- NiGaSnSiO6 in R3: r2SCAN+rVV10 density of states within about 0.4 eV of the Fermi level 0.221 states/eV per atom, spin polarisation near the Fermi level -20.50 %, largest spin moment on one atom 1.644 μB